Simulation summary

tetragonal ScRhPt₂ in P4/mmm, scandium-site tantalum (TaSc), 1 in every 8 substituted / PBEsol / density of states N(E) averaged over approximately E_F ± 0.4 eV 0.734 states/eV per atom
cubic SrLaAuGe in F-43m, neutral nitrogen interstitial (Nᵢ), 32-site supercell / HSEsol / density of states N(E) averaged over approximately E_F ± 0.4 eV 0.204 states/eV per atom
hexagonal CaNi₄B in P6/mmm, boron-site carbon (CB), 1 in every 6 substituted / HSE06 / density of states N(E) averaged over approximately E_F ± 0.4 eV 0.399 states/eV per atom
Ti3Si in Pm-3n, Hf substituting for Ti, 1 in 24 / rVV10 / density of states N(E) averaged over approximately E_F ± 0.4 eV 1.416 states/eV per atom